Calculated properties

Compound & Space group & System & Functional & (V − V$_0$)/V$_0$ [%] \\
\hline
LiNbSe3 & R-3c & at 4 GPa & r2SCAN & -5.353 \\